Computed values

Within DFT (PBEsol), ZrAl2BaO6 (space group P4/mmm) is found to have a formation enthalpy of -2.97 eV per atom.

CoMgO2 (space group R-3m) was studied in DFT (PBEsol), where its formation enthalpy equals -1.67 eV per atom.

Within SCAN, HfAl2SrO6 (space group R32) (remark: doubtful: it includes the strain energy of another functional's geometry) is found to have a formation enthalpy of -3.37 eV per atom.

Zn2HgMgO4 (space group Cm) was studied in MACE-MPA-0 (machine-learned potential), where its formation enthalpy equals -1.52 eV per atom.

aluminum diboride (AlB2) (space group P6/mmm) was studied in DFT (PBE), where its formation enthalpy equals -0.04 eV per atom. When it is measured, the formation enthalpy is -66.94 kJ/mol (298 K).

Within PET-OMAD-S+D3(BJ) (machine-learned potential), Zr3S5Se (space group P3m1) is found to have a formation enthalpy of -1.63 eV per atom.

Ni3Cu3Al2 (space group Pmm2) was studied in PET-OMat-S (machine-learned potential), where its formation enthalpy equals -0.32 eV per atom.

TaWS2Se2 (space group P-6m2) was studied in r2SCAN meta-GGA (remark: doubtful: it includes the strain energy of another functional's geometry), where its formation enthalpy equals -0.86 eV per atom.